{"compound": "trigonal Mg₂Ag₃In(101̄0) surface", "space_group": "P3̄m1, No. 164", "system": "4.1 Å thick layer", "method": "vdW-DF-cx", "remark": "doubtful: it includes the strain energy of another functional's geometry", "surface energy [J/m²]": 1.20}